Simulation summary

According to HSE06, a molybdenum-for-aluminum substitution (MoAl) in α-Al₂O₃ (No. 167) (charge +1, spin 1, about C1 symmetry, nucleus: Al with 6 O at 1.82 to 2.01 Å, 2.87 Å from the atom with the most spin) has an e²qQ/h of ²⁷Al of -2.70 MHz, a ηQ of 0.29, a net unpaired spin inside the atomic Voronoi polyhedron of 0.003 electrons and a s contribution to the site's PAW-sphere spin magnetisation of 0.001 electrons.
According to r2SCAN on HSE06 geometries, a hafnium–silicon defect pair (HfAl–SiAl) in wurtzite AlN (No. 186) (charge -1, spin 1/2, about Cs symmetry, nucleus: Al with 4 N at 1.88 to 1.90 Å, 5.29 Å from the atom with the most spin, mean of 2 alike) has an e²qQ/h of ²⁷Al of 1.70 MHz and a net unpaired spin inside the atomic Voronoi polyhedron of 0.004 electrons.
At the PBEsol on HSE06 geometries level, an aluminum–aluminum defect pair (AlGe–AlGe) in rutile GeO₂ (No. 136) (charge -1, spin 1/2, about Cs symmetry, nucleus: Al with 6 O at 1.84 to 2.01 Å, part of the defect, 2.01 Å from the atom with the most spin) shows an e²qQ/h of ²⁷Al of -3.89 MHz and a net unpaired spin inside the atomic Voronoi polyhedron of -0.005 electrons.